DFT results

crystal	symmetry	system	theory	remark	result
CsAu$_2$PSe$_4$	I222	Au-197 Moessbauer spectrometry	r2SCAN+rVV10	-	quadrupole splitting (Au) -4.54 mm/s; field gradient Vzz (Au) -42.2 ×10²¹ V/m²; field gradient's asymmetry (Au) 0.29
SrPtAl3	Pnma	-	r²SCAN	-	field gradient Vzz (Pt) -7.93 ×10²¹ V/m²; field gradient's asymmetry (Pt) 0.64
Sr$_3$ZnPdO$_6$	R-3c	$\mathrm{V_{O}}$ center, in the growth regime where the defect forms most readily	r2SCAN with HSE06 band edges	-	formation energy with Fermi level at valence band top (charge -2) 7.67 eV
MgMnIr$_4$Ga$_2$	P4/mmm	-	r2SCAN+SOC	-	orbital moments (spins along a, Ir) 0.003 μB
silica(100) (I-42d) grown on Cu$_2$CdGeTe$_4$(110)	-	-	r2SCAN+rVV10	-	work of separation 0.55 J/m²; interface dipole -0.64 eV
Ba$_3$SiO$_5$	I4/mcm	substitutional vanadium on the Si site	r2SCAN with HSE06 band edges	-	emission width at 300 K (hole capture at charge 0) 0.74 eV
SrMgP$_3$O$_2$N$_5$	P2$_1$/c	$\mathrm{Mn_{Mg}}$ center, in the growth regime where the defect forms most readily	r2SCAN with HSE06 band edges	-	formation energy with Fermi level in mid gap 0.94 eV
WSi$_2$N$_4$/bismuth tellurochloride heterobilayer	-	-	HSE06 with a spin-orbit shift	unreliable, as it has next to no gap	calculated lower sheet's gap 1.337 eV; calculated upper sheet's gap 2.730 eV
CsRb2OsO4	I-4m2	189Os Mössbauer spectrum	r²SCAN	-	quadrupole coupling (Os) 45.91 mm/s; field gradient Vzz (Os) 64.5 ×10²¹ V/m²; field gradient's asymmetry (Os) 0.40
ScAl$_3$C$_3$	P6$_3$/mmc	p-type carriers	HSE06+SOC	-	Seebeck coefficient at 600 K (doping 1e+21 per cm³) 56 μV/K
Mn$_2$RhSe$_4$	Cm	-	r²SCAN	-	vibrational free energy (200 K) 2 meV/atom
Ba$_2$Bi$_2$S$_5$	C2/m	-	HSE06+SOC	-	undoped Seebeck coefficient (600 K) 134 μV/K